Simulation summary

compound, symmetry, system, theory, remark, result, experiment
AlSiTe3, P-31m, temperature: 300, Boltzmann equation in r²SCAN+rVV10, -, "average lattice thermal conductivity at 300 K from the Boltzmann transport equation with r2SCAN 4.71 W/m·K; lattice thermal conductivity along the least conductive direction at 300 K (BTE, r2SCAN) 1.13 W/m·K; ratio of the largest to the smallest principal lattice thermal conductivity at 300 K in r2SCAN with van der Waals interactions 5.8; mean fractional phonon linewidth ⟨Γ/ω⟩ at T = 300 K from vdW-corrected r²SCAN 2.0 %; wave-like tunneling fraction of the lattice thermal conductivity at 300 K from the Boltzmann transport equation with r2SCAN 3 %", -
Fe-Rh-Zn compound FeRh2Zn, Fm-3m, -, "phonons alone in PBEsol, with the spins held in order, at 300 K", -, electron-phonon resistivity ρe-ph at T = 300 K 7.79 μΩ cm; electron MFP for e-ph scattering ℓe-ph(300 K) 21.4 nm, -
Li-Hf-Rh compound LiHfRh2, Fm-3m, -, DFT-r2SCAN, -, calculated Eg 0.0 eV, -
Zn2SbI, Pna21, -, DFT-r2SCAN, -, volume 31 Å³/atom, -
ZnSiTe3, C2221, -, r²SCAN+rVV10, -, net spin moment 0.0 μB/atom, -
ScLi4SeBr5, C2/m, -, DFT-r2SCAN, -, volume 23 Å³/atom, -
Cu2AlBSe4, I-4, -, DFT-r2SCAN, -, "minimum vertical gap Eg,dir of the model's initial r²SCAN bands 1.82 eV", -
sinoite (disilicon dinitride oxide), -, -, r²SCAN+rVV10, -, theoretical density 2.83 g/cm³; energy relative to competing phases -17 meV per atom; atomization energy per atom 6.29 eV per atom, "density 2.81 g/cm³ (orthorhombic, theoretical density)"
Li-Hg-In compound Li2HgIn, Fm-3m, -, DFT-r2SCAN, -, theoretical density 7.49 g/cm³; energy relative to competing phases 36 meV per atom; atomization energy per atom 1.85 eV per atom; D(EF) 0.29 per eV per atom, -
GaAlCl4, Pnna, -, "the Bethe-Salpeter equation (on r²SCAN's bands, from G0W0's gap)", -, "calculated optical gap (first bright exciton, based on the G₀W₀ band gap) 5.95 eV", -
SrYbPbH2, I4mm, -, DFT-r2SCAN, the magnetic order is undecided, net spin moment 0.1 μB/atom, -
La2Os2I, C2/m, -, r²SCAN+rVV10, -, calculated Eg 0.0 eV, "La2Os2I (P63/mmc): band gap 0 eV (a metal, no gap)"
Hg2CdTe2I2, I212121, temperature: 300, Boltzmann equation in r²SCAN+rVV10, -, average lattice thermal conductivity at 300 K from the Boltzmann transport equation with r2SCAN 0.22 W/m·K, -
Si12O23, P21, -, DFT-r2SCAN, -, E_form -2.9 eV per atom, -
LuAuO2 (lutetium gold oxide), R-3m, "temperature: 300, mass of: Au, mass: 107.9", "Boltzmann equation in r²SCAN, with Au's mass set to 107.9", -, "relative coherence contribution to the lattice thermal conductivity at 300 K (BTE, r2SCAN, one element's mass changed) 1 %; relative weight of four-phonon processes in the scattering of heat-conducting phonons at 300 K after changing the mass of one atomic species (r2SCAN Boltzmann transport) 25 %; phonon mean free path at 50% cumulative lattice thermal conductivity at 300 K (BTE, r2SCAN, one element's mass changed) 45.6 nm", -
Ni2H (nickel hydride), Pn-3m, -, DFT-r2SCAN, -, theoretical density 8.02 g/cm³; energy relative to competing phases 116 meV per atom; atomization energy per atom 3.77 eV per atom; D(EF) 1.18 per eV per atom, -
Y-Au compound YAu8, I4/mmm, -, DFT-r2SCAN, -, width of the hyperbolic energy window 0.00 eV; CIELAB chroma 26; CIE 1976 lightness (L*) 86; a* (redness/greenness) -1; CIE 1976 colour parameter b* 26; minimum ħω_p over polarizations 4.69 eV, -
Y-Co-Sn compound Y3Co6Sn5, Immm, -, DFT-r2SCAN, -, E_form -0.3 eV per atom, -
Mg2P2Se6, R-3, -, r²SCAN+rVV10, -, closest approach in energy of the next band to the lowest conduction band in the vicinity of the CBM 0.13 eV; minimum splitting between the top two valence bands near the VBM 0.29 eV; abs(Ec↑ − Ec↓) 0.00 eV; energy separation between the VBM and the opposite-spin valence band edge 0.00 eV; hole effective mass averaged in the layer plane 0.65 m_e, -
Ba-Au-Ga compound BaAu3Ga, P4/nmm, -, DFT-r2SCAN, -, theoretical density 11.18 g/cm³; energy relative to competing phases -9 meV per atom; atomization energy per atom 3.67 eV per atom; D(EF) 0.23 per eV per atom, -
CaCu2Te2, P-3m1, -, DFT-r2SCAN, -, calculated minimum vertical gap between the valence and conduction bands 1.51 eV, -
LiThH4 (lithium thorium hydride), P4/mmm, -, "phonons alone in PBEsol, at 300 K", -, electron MFP at 300 K 5.8 nm, -
ScAl2B4, Immm, -, DFT-PBEsol, -, theoretical density 3.47 g/cm³; D(EF) 0.10 per eV per atom, -
HfK4Te3Cl2, C2/m, -, r²SCAN+rVV10, -, volume 33 Å³/atom, -
K2In2Al3F13 (potassium indium aluminum fluoride), P2/m, -, r²SCAN+rVV10, -, E_form -3.3 eV per atom, -
Hg7Sb2, R-3, -, a learned potential, -, E(lowest other structure from search) − E(this crystal) after MLIP-only relaxation of both -6 meV per atom, -
hexagonal antiperovskite Ba3SbN, -, -, DFT-r2SCAN, -, calculated Kane energy EP of the lowest direct interband transition 0.00 eV, -
Cs2CaH4 (cesium calcium hydride), I4/mmm, -, the Bethe-Salpeter equation (on r²SCAN's bands), -, BSE-calculated electron–hole binding energy of the lowest-lying spin-singlet exciton 0.828 eV; energy of the first bright exciton relative to the lowest singlet exciton 0.000 meV; splitting between the lowest singlet and the first non-dark singlet 0.000 meV; total oscillator strength f_tot of the first bright exciton 2.79 per nm³; first bright exciton's oscillator strength in its most strongly absorbed polarisation 4.2 per nm³; energy of the lowest singlet exciton relative to the lowest triplet 312.8 meV, -
AsPSe3, P3, "gap: HSE06, wavelength: 589, thickness: 50", r²SCAN with independent particles and HSE06's gap, -, spread in the absorption edge across light polarizations 0.08 eV; linear absorption coefficient at a wavelength of 589 nm 16.31 per μm; maximum theoretical power conversion efficiency (PCE) of a solar absorber layer 50 nm thick 18.5 %; IPA optical dielectric constant 10.38, -
LaSbTe4, P4mm, -, "PET-MAD, harmonic (on a structure that the potential relaxed and DFT didn't)", -, "lowest Γ-point optical phonon frequency from a machine-learned potential (negative if imaginary) -62 cm^-1; MLIP highest zone-center phonon frequency without the non-analytical correction 167 cm^-1; MLIP-predicted frequency of the softest cell-doubling mode (negative for an unstable mode) -62 cm^-1; most negative phonon frequency (MLIP, 0 if no imaginary modes) -62 cm^-1; MLIP maximum phonon frequency 168 cm^-1", -
VCoB3 (vanadium cobalt boride), Cmcm, -, DFT-r2SCAN, -, E_form -0.6 eV per atom, -
Co3PtN (cobalt platinum nitride), Pm-3m, -, DFT-PBEsol, -, phonon-limited electrical resistivity at 300 K in the lowest-resistivity direction 20.08 μΩ cm; mean current spin polarization ⟨P⟩ (e-ph scattering only) 41 %; magnitude of the average transport spin polarization (electron–phonon scattering only) 41 %; maximum spin polarization of the phonon-limited current over all directions 41 %, -